Na2CoS2 in Ibam was studied in DFT-PBEsol, where its mean density of states in a window of roughly ±0.2 eV centred on E$_F$ equals 0.821 states/eV per atom, its spin polarisation in the vicinity of the Fermi level equals -67.04 %, its Voigt–Reuss–Hill shear modulus equals 17.26 GPa, its VRH Young's modulus equals 45.09 GPa, its maximum local spin moment equals 2.114 Bohr magnetons and its Poisson's ratio (Voigt–Reuss–Hill average) equals 0.306. Within DFT-HSE06, CuC2N3 in Pnma (remark: doubtful: it relaxed to a cell whose proportions differ from the given one's by over 8%) is found to have a volume per atom of 17.5 A^3/atom. C$_{26}$H$_8$Br$_2$F$_{14}$N$_2$O$_4$ in P$\bar{1}$, No. 2 (at 0.5 GPa) was studied in r²SCAN+D3(BJ) (remark: doubtful), where its hole effective mass (harmonic mean over directions) equals 4.766 mₑ. Within MACE-MPA-0 (machine-learned potential), Pb4 Ti7 in R$\bar{3}$m, No. 166 (remark: without LO-TO splitting) is found to have a highest Γ-point phonon frequency of 207 cm⁻¹.